formula & space group & functional & result \\
\hline
monoclinic gallium oxide & - & PBEsol & avg. distance from Ga to its 4 NNs 1.906 angstrom \\
GaB₃AsBi₃ & Cm & r2SCAN & avg. distance from Ga to its 4 NNs 2.582 angstrom; avg. distance from B to its 4 NNs 2.344 angstrom \\
Cu2AlGaCl8 & C2 & HSE06 & avg. distance from Ga to its 4 NNs 2.196 angstrom; avg. distance from Al to its 4 NNs 2.153 angstrom \\
GaBP₂ & Cm & r2SCAN & avg. distance from Ga to its 4 NNs 2.330 angstrom; avg. distance from B to its 4 NNs 2.015 angstrom \\
InGa₆P₄Sb₃ & Cm & HSE06 & avg. distance from Ga to its 4 NNs 2.501 angstrom \\
Ba2AlGa3Se8 & Pm & r2SCAN & avg. distance from Ga to its 4 NNs 2.424 angstrom; avg. distance from Al to its 4 NNs 2.406 angstrom \\
Ga₂ScAsS₃ & Cm & r2SCAN & avg. distance from Ga to its 4 NNs 2.366 angstrom \\
ordered In₀.₇₅Ga₀.₂₅Te₀.₂₅Se₀.₂₅S₀.₅ & Cm & r2SCAN+D3(BJ) & avg. distance from Ga to its 4 NNs 2.565 angstrom; avg. distance from In to its 4 NNs 2.634 angstrom \\
InAlGaP₂Sb & Cm & r2SCAN & avg. distance from Ga to its 4 NNs 2.493 angstrom; avg. distance from Al to its 4 NNs 2.495 angstrom \\
ordered CuGaS₀.₅Te₁.₅ & C2 & r2SCAN & avg. distance from Ga to its 4 NNs 2.563 angstrom \\
InAl3Ga2N6 & Cm & r2SCAN & avg. distance from Ga to its 4 NNs 1.968 angstrom; avg. distance from Al to its 4 NNs 1.887 angstrom \\
Ag₂GaBSSe₃ & P1 & r2SCAN & avg. distance from Ga to its 4 NNs 2.397 angstrom \\
ordered Al₀.₂₅Ga₀.₇₅Te₀.₂₅Se₀.₅S₀.₂₅ & Pm & r2SCAN+D3(BJ) & avg. distance from Ga to its 4 NNs 2.467 angstrom; avg. distance from Al to its 4 NNs 2.493 angstrom \\
AlGa2B2P5 & Imm2 & HSE06 & avg. distance from Ga to its 4 NNs 2.320 angstrom \\
Ga4TeSe2S & Cm & r2SCAN+D3(BJ) & avg. distance from Ga to its 4 NNs 2.467 angstrom \\
ordered AuGaS₀.₅Se₁.₅ & C2 & PBEsol & avg. distance from Ga to its 4 NNs 2.411 angstrom \\
ordered BaAl₁.₅Ga₀.₅O₄ & P1 & r2SCAN & avg. distance from Ga to its 4 NNs 1.832 angstrom \\
Al3GaC2O2 & Fmm2 & HSE06 & avg. distance from Ga to its 4 NNs 2.040 angstrom \\
AlGa3Te6 & P1 & PBEsol & avg. distance from Ga to its 4 NNs 2.641 angstrom \\
ordered In₀.₆Al₀.₂Ga₀.₂Sb & Cm & r2SCAN & avg. distance from Ga to its 4 NNs 2.681 angstrom; avg. distance from Al to its 4 NNs 2.690 angstrom \\
ZnAlGaSe₃Te & P1 & r2SCAN & avg. distance from Ga to its 4 NNs 2.475 angstrom \\
ordered GaP₀.₈Sb₀.₂ & Cm & HSE06 & avg. distance from Ga to its 4 NNs 2.426 angstrom \\
ordered Al₀.₂₅Ga₀.₇₅O & C2 & r2SCAN & avg. distance from Ga to its 4 NNs 2.030 angstrom; avg. distance from Al to its 4 NNs 1.886 angstrom \\
In2GaSe3 & C2/m & r2SCAN+D3(BJ) & avg. distance from Ga to its 4 NNs 2.507 angstrom; avg. distance from In to its 4 NNs 2.661 angstrom \\
Y4Co4InGa & C2/m & r2SCAN & avg. distance from Ga to its 4 NNs 2.561 angstrom; avg. distance from In to its 4 NNs 2.690 angstrom \\
ordered In₀.₅Ga₀.₅Sb₀.₂₅As₀.₇₅ & Cm & r2SCAN & avg. distance from Ga to its 4 NNs 2.522 angstrom \\
ordered AgIn₀.₅Ga₀.₅S₀.₅Se₁.₅ & P1 & HSE06 & avg. distance from Ga to its 4 NNs 2.393 angstrom \\
Ga₃BN₄ & Cm & r2SCAN & avg. distance from Ga to its 4 NNs 1.927 angstrom; avg. distance from B to its 4 NNs 1.699 angstrom \\
In₄AlGaP₂Sb₄ & P1 & r2SCAN & avg. distance from Ga to its 4 NNs 2.588 angstrom \\
ordered Al₀.₂₅Ga₀.₇₅Sb₀.₇₅As₀.₂₅ & Pm & r2SCAN & avg. distance from Ga to its 4 NNs 2.610 angstrom \\
AlGa3SnSb2Te & Cm & r2SCAN & avg. distance from Ga to its 4 NNs 2.679 angstrom; avg. distance from Al to its 4 NNs 2.679 angstrom \\
AlGa5Te6 & Cm & r2SCAN+D3(BJ) & avg. distance from Ga to its 4 NNs 2.609 angstrom; avg. distance from Al to its 4 NNs 2.621 angstrom \\